We ran RPBE//r2SCAN+rVV10 on 4H-SiC(000-1), with one H on each top C atom, after replacing 3.1 H per nm² by I (0.98 nm² cell) (remark: on the hexagonally stacked one of this polytype's two terraces; r2SCAN+rVV10 missed its lab check on level shifts) and found that its vacuum-level shift ΔE_vac from the unmodified surface, with the slab-interior potential as reference is 1.02 eV.